compound & system & theory & remark & C_Q (e²qQ/h) of ¹⁷O [MHz] & asymmetry η_Q of the quadrupole coupling tensor \\
\hline
amorphous InGaZnO4 with a low mass density of 5.53 g cm⁻³ & O atom (bonded to 2 Ga and 1 Zn at 1.83 to 1.99 Å), non-defective cell, melt-quench realization 4 & r2SCAN & such values missed their lab check; a learned potential made the glass & 5.70 & 0.47 \\
amorphous mixed oxide of indium, gallium and zinc in the atomic proportions 5:1:3 & O atom (bonded to 3 In and 1 Zn; 3.22 Å from the defect) at interstitial H (charge +1; as a hydroxyl; nearest metals Zn at 2.3 Å, In at 2.6 Å, In at 2.7 Å, In at 2.8 Å and In at 2.9 Å) & r2SCAN & such values missed their lab check; a learned potential made the glass & 3.16 & 0.85 \\